Computed values

[a search for hops corrected in HSE06 (with a learned potential, which alone relaxed some or all structures)] AlCaF6Li (P-31c, trigonal) (remark: here with no correction for the supercell's size): V_F diffusion barrier E_mig for transport in all three directions at the HSE06 level = 1.059 eV